Calculated properties

According to PET-OMAD-S (machine-learned potential), a (001)-oriented surface of C49-titanium disilicide (7.1 Å thick film) has a surface energy of 1.86 J/m2. At the rSCAN level, a (11-20)-oriented surface of AlB2-type tantalum diboride in P6/mmm, no. 191 (9.3 Å thick film) (remark: doubtful: it includes the strain energy of another functional's geometry) shows a surface energy of 2.33 J/m2. At the PBEsol level, the (11-20) surface of InGa4Sb5 in R3m (6.7 Å film) shows an ionization energy of 4.56 eV. At the MACE-MPA-0 (machine-learned potential) level, a 2D slab of tetragonal SnCuO2 in P4mm, no. 99 (1 layer thick) (remark: doubtful: it includes the strain energy of another functional's geometry) shows an energy of formation of -0.96 eV/atom. At the PBEsol level, O substituting for N (site 3 of 4) in ZrHf2N4 in R3m (12.5% O) shows a lattice constant a of 6.363 Å, a lattice constant c of 15.69 Å, a mean distance from the doped site to its 4 nearest neighbours of 2.211 Å and a change in volume per atom of -0.365 %. According to PBEsol, the (100) surface of RuNiSi2 in P21 (13.7 Å film) has a work function of 4.46 eV. At the HSE06 level, a 2D slab of PdPtBr4 (remark: doubtful) shows an electron affinity of 4.40 eV. According to PBEsol, monoclinic Nb2W5 in C2/m, no. 12 has a shortest distance between two atoms of 2.741 Å. At the SevenNet-l3i5 (machine-learned potential) level, Mg3ZnSi4N8 in R-3m shows a bulk modulus of 219 GPa. According to PBE, a (11-20)-oriented surface of trigonal GaAlN2 in P3m1, no. 156 (7.9 Å thick film) (remark: doubtful: it includes the strain energy of another functional's geometry) has a surface energy of 2.02 J/m2. At the vdW-DF-cx level, a neutral Pd vacancy in CaPd2P2 in I4/mmm (25-atom cell, from the pure elements) (remark: doubtful: it includes the strain energy of another functional's geometry) shows a defect formation energy of 1.00 eV. At the PET-OMAD-S (machine-learned potential) level, P substituting for Se in Cd2SeTe in R3m (1 in 7) shows a substitution energy of 1.51 eV. At the LDA level, a sheet of 1T-PtSe2 in P-3m1 (1 layer) shows an electron affinity of 4.61 eV. According to PBEsol, a C atom occupying a N lattice site (site 4 of 4) in trigonal tin nitride in P31c, no. 159 (site fraction 1/16) has a net spin moment of the cell of 1 μB and a largest spin moment on one atom of 0.504 μB. At the PBEsol level, a Ni atom occupying a Cr lattice site in rhombohedral CrFeO3 in R-3, no. 148 (site fraction 1/8) shows a lattice constant a of 4.940 Å, a lattice constant c of 13.58 Å, a mean distance from the doped site to its 6 nearest neighbours of 1.979 Å and a change in volume per atom of -0.320 %. According to WC, a 2D slab of orthorhombic lead selenide in Cmcm, no. 63 (N = 3 layers) has an electron affinity of 3.55 eV. As measured, PbSe (Fm-3m) has an electron affinity of 4.2 eV.